Calculated properties

| Compound | Symmetry | Case | Functional | Remark | Principal ²⁹Si hyperfine value (smallest in size) [MHz] | Principal ²⁹Si hyperfine value (middle in size) [MHz] | Principal ²⁹Si hyperfine value (largest in size) [MHz] |
|---|---|---|---|---|---|---|---|
| diamond cubic Si | Fd-3m | B on Si's site next to a vacancy of Si, charge 0, spin 1/2, about Cs symmetry, nucleus: Si with 3 Si at 2.34 Å, with the most spin | HSE06 | the isotropic part lacks core polarization | -231 | -231 | -401 |
| alpha-quartz silica | P3$_2$21, No. 154 | $\mathrm{C_{O}}$, charge +1, spin 1/2, about C1 symmetry, nucleus: Si with 4 O at 1.59 to 1.67 Å, 2.84 Å from the atom with the most spin | HSE06 | this charge is never the stable one; the isotropic part lacks core polarization | 3.17 | 3.80 | 5.60 |
| 4H-SiC | P63mc | Co on Si's site, 4H polytype, charge -1, spin 2, on the hexagonal site of Si, about Cs symmetry, nucleus: Si with 4 C at 1.85 to 1.90 Å, 3.07 Å from the atom with the most spin, mean of 3 alike | HSE06 | the ground state is unsure; the isotropic part lacks core polarization | -3.93 | -4.29 | -6.26 |